- CsRb2ReO4 (I-4): evGW0@r2SCAN computed E_gap 4.8 eV
- Ga1 Nb1 Zr1 (I4/mmm): LDA computed E_gap 0.0 eV